Calculated properties

Formula	Space group	Case	Theory	Remark	Rigid ΔW_sep per Ag atom (doped minus pure crystal) [eV]	Maximum traction under rigid separation (estimated at the r2SCAN peak-traction opening) [GPa]	Relative change in peak traction compared with the pure crystal, estimated at the r2SCAN peak opening [%]
Al	Fm-3m, cubic	cleavage fracture on a (111) plane decorated with Ag_Al substitutional defects, Γ_Ag = 3.63 nm⁻² (1 per 4 primitive 2D cells), cell charge q = 0, cleaved between atomic planes spaced by 2.30 Å	r2SCAN+rVV10 on r2SCAN geometries	not checked against measurements	-0.28	12.8	-8.8